Calculated properties

Calculations on SnMgY2C (space group #123) with r2SCAN yield a N(E_F) with SOC of 0.09 per eV per atom. Calculations on BeZnTe2 (space group #160) with r2SCAN+rVV10 yield an in-plane (ab) hole effective mass of 0.32 m_e and a hole effective mass along the c axis of 1.2 m_e. With r2SCAN, we obtain for La2TlK3O6 (space group #12) a shortest Tl–O distance of 2.37 Å, a shortest La–O distance of 2.45 Å and a shortest K–O distance of 2.76 Å. With r2SCAN+U, we obtain for CoZnAgF6 (space group #9) a hole effective mass along the c axis of 4.5 m_e, a hole effective mass along a of 6.5 m_e and a b-axis hole effective mass of 7.8 m_e.